Calculated properties

Compound	Space group	System	Functional	Remark	Result
AgZnPO₄	I4̄	-	DFT (PBEsol)	-	computed smallest direct gap 2.257 eV
InSnSb	P3m1	-1.5% uniaxial strain along [0001]	DFT (r2SCAN)	without LO-TO splitting	highest zone-center phonon frequency 124 cm⁻¹
Mg₅ZnSe	P4/mmm	-	DFT (PBEsol)	-	density of states within about 0.2 eV of the Fermi level 0.401 states/eV per atom; shear modulus (Hill average) 8.04 GPa; Young's modulus (Hill average) 22.62 GPa; elastic constant C11 46.24 GPa; elastic constant C12 37.69 GPa; elastic constant C13 34.37 GPa
LaCeIr₂Ga₆	Amm2	-1% biaxial strain in the (001) plane	DFT (PBEsol)	-	lowest optical phonon at the zone centre (negative if imaginary) 45.83 cm⁻¹
ordered ZrS₁.₂₅Se₀.₇₅	Pm	-	r2SCAN0	-	computed band gap 2.2 eV
Ca2LaP2	R-3m	-	SevenNet-0 (machine-learned potential)	doubtful: it includes the strain energy of another functional's geometry	formation energy -1.2 eV per atom
HfRu₂Ge	Fm3̄m	-	DFT (PBEsol)	-	volume 15 Å³ per atom
ordered In₀.₅Al₀.₅S	C2/c	-	HSE12	-	computed smallest direct gap 1.263 eV